Simulation summary

Ir1 Mo2 Ni1 in Pmmm, orthorhombic by BEEF-vdW → mean density of states in a window of roughly ±0.2 eV centred on E_F 0.761 states/eV per atom, Fermi velocity averaged over the Fermi surface 3.731 10⁵ m/s
Ti1 Zr2 in I4/mmm, tetragonal, on the lattice of HfZr2 by PBEsol → mean density of states in a window of roughly ±0.2 eV centred on E_F 1.817 states/eV per atom, Fermi velocity averaged over the Fermi surface 2.618 10⁵ m/s, directionally averaged bare plasma frequency 4.778 eV, in-plane Drude plasma frequency 5.108 eV, intraband plasma frequency ω_p (E ∥ c) 4.037 eV, direction-averaged ρλ 7.238 10⁻¹⁶ Ω m²